## CTi2V [P63/mmc]
SCAN+rVV10 results
N(E) within ~0.2 eV of E_F: 1.012 states/eV per atom